- MgPbZn$_{2}$Te$_{4}$ (space group Amm2, orthorhombic), at the lattice parameters of MgCdZn$_{2}$Te$_{4}$: DFT-HSE06 nearest-neighbor distance averaged over all atoms 2.682 angstrom, mean bond length between the Pb site and its 4 nearest neighbours 2.991 angstrom
- Au6PNbS8 (space group P-4m2), on the lattice of Ag6PNbS8: DFT-HSE06 nearest-neighbor distance averaged over all atoms 2.323 angstrom, mean first-shell distance ⟨R⟩ for the Au site 2.737 angstrom
- Cu$_{4}$N (space group Pm$\bar{3}$m, cubic), at the lattice parameters of Co$_{4}$N: DFT-r2SCAN nearest-neighbor distance averaged over all atoms 2.008 angstrom, mean first-shell distance ⟨R⟩ for the Cu site 2.366 angstrom
- TiTa2NbS8 (space group P2/m), +1.8% shear strain between [100] and [001]: r2SCAN+D3(BJ) nearest-neighbor distance averaged over all atoms 2.447 angstrom, minimum first-shell coordination distance d$_{min}$ of Nb 2.476 angstrom, distance from Nb to its farthest first-shell neighbor 2.479 angstrom
- Mo2As3 (space group C2/m), +1.6% biaxial strain in the (001) plane, other dimensions held: DFT-r2SCAN nearest-neighbor distance averaged over all atoms 2.523 angstrom, minimum first-shell coordination distance d$_{min}$ of Mo 2.527 angstrom, distance from Mo to its farthest first-shell neighbor 3.326 angstrom
- Sc$_{4}$AsS$_{4}$ (space group C2/m, monoclinic), uniaxially strained by +4.5% along [100], zero transverse strain: DFT-r2SCAN nearest-neighbor distance averaged over all atoms 2.607 angstrom, minimum first-shell coordination distance d$_{min}$ of Sc 2.553 angstrom, distance from Sc to its farthest first-shell neighbor 2.719 angstrom
- Rh$_{4}$Cu$_{2}$In$_{2}$BC (space group I4/mmm, tetragonal), [110]–[001] shear strain: +2.25%: DFT-r2SCAN nearest-neighbor distance averaged over all atoms 2.173 angstrom, minimum first-shell coordination distance d$_{min}$ of Cu 1.976 angstrom, distance from Cu to its farthest first-shell neighbor 2.041 angstrom
- Pb2TiO4 (space group I4/mmm), on the lattice of Ca2TiO4: DFT-HSE06 nearest-neighbor distance averaged over all atoms 2.012 angstrom, mean first-shell distance ⟨R⟩ for the Pb site 2.282 angstrom